First-principles data

r2SCAN+U gives Al₂VO₄ (space group Pma2) a gain of a spin spiral over the lowest collinear order of 5.3 meV per magnetic atom, a twist of the spin spiral of 248 ° per nm, a period of the spin spiral of 15 Å and an angle from collinear of the spiral's nearest spins that turn of 36 °. DFT-r2SCAN gives YFe₄Al₈ (space group I4/mmm) a gain of a spin spiral over the lowest collinear order of 0.0 meV per magnetic atom, a twist of the spin spiral of 0 ° per nm, an angle from collinear of the spiral's nearest spins that turn of 0.00 ° and a share of a twist's cost that competing couplings take away of 10 %. r2SCAN+U gives LuCuCo₂O₄ (space group P3̄m1) a gain of a spin spiral over the lowest collinear order of 2.6 meV per magnetic atom, a twist of the spin spiral of 719 ° per nm, a period of the spin spiral of 5 Å and an angle from collinear of the spiral's nearest spins that turn of 60 °. DFT-r2SCAN gives CoNi₄GeTe₂ (space group R3̄m) a gain of a spin spiral over the lowest collinear order of 0.0 meV per magnetic atom, a twist of the spin spiral of 0 ° per nm and an angle from collinear of the spiral's nearest spins that turn of 0.00 °. r2SCAN+U gives Cu4Cd4MnFe3Sn4O20 (space group Pmm2) a gain of a spin spiral over the lowest collinear order of 4.3 meV per magnetic atom and an angle from collinear of the spiral's nearest spins that turn of 74 °. DFT-r2SCAN gives Mn₃Co₄Ga₅ (space group P2/m) a gain of a spin spiral over the lowest collinear order of 21.7 meV per magnetic atom, a twist of the spin spiral of 297 ° per nm, a period of the spin spiral of 12 Å and an angle from collinear of the spiral's nearest spins that turn of 35 °. DFT-r2SCAN gives Co₃Ga₂Ge (space group Cmmm) a gain of a spin spiral over the lowest collinear order of 0.0 meV per magnetic atom, a share of a twist's cost that competing couplings take away of 35 %, an angle from collinear of the spiral's nearest spins that turn of 0.00 ° and a twist of the spin spiral of 0 ° per nm. DFT-r2SCAN predicts that CuZnO2 (space group C2/m) has a gain of a spin spiral over the lowest collinear order of 0.7 meV per magnetic atom, a twist of the spin spiral of 297 ° per nm, a period of the spin spiral of 12 Å and an angle from collinear of the spiral's nearest spins that turn of 85 °.